{"compound": "O vacancy with 2 added Cl atoms near the amorphous SiO₂/amorphous InGaZnO₄ interface", "system": "0.8 Å into the a-InGaZnO₄ from interface 1", "method": "DFT-r2SCAN", "remark": "one site in one model; a lower structure may be missing; includes a wider rearrangement of the stack; its depth differs with its charge; not checked against measurements", "E_bind(2 Cl) referenced to free atoms, positive for binding, q = +2 for both initial and final states [eV]": 2.32, "total energy gain from adding 2 free Cl atoms, with the Fermi level at the top of the valence band of amorphous InGaZnO₄ [eV]": 2.32}